When the etch step CF4(g) → CF3 (on 1 P) + F (on 1 In) (CF4 breaking its C-F bond) on bare InP(110) (1.47 nm² cell) is calculated with r2SCAN+rVV10, the Bader charge of the reacting In atom at the transition state is 1.10 e, the Bader charge of the reacting P atom at the transition state is -0.71 e, the Bader charge of the reacting C atom at the transition state is 2.20 e and the Bader charge of the reacting F atom at the transition state is -0.68 e.